First-principles data

We ran DFT-r2SCAN on missing O atom with N added, near the boundary of amorphous HfO2 on amorphous In3GaZn2O8 (2.9 Å from interface 1 on the amorphous In3GaZn2O8 side) (remark: one site in one model; the glass itself may hold the carrier; the same calculation in HSE06 missed its lab check) and found that its transition level above valence band of amorphous In3GaZn2O8 (+2/-1) is 0.66 eV.
We ran TASK on hydrogen interstitial near the heterointerface of an amorphous Al2O3 film on amorphous In3GaZn2O8 (6.8 Å from interface 2 in a-In3GaZn2O8, bonded to 1 O for q = +1 and to 1 In + 1 Zn for q = -1) (remark: one site in one model; one charge is only metastable; the same calculation in HSE06 missed its lab check) and found that its transition level above valence band of amorphous In3GaZn2O8 (+1/-1) is 2.56 eV.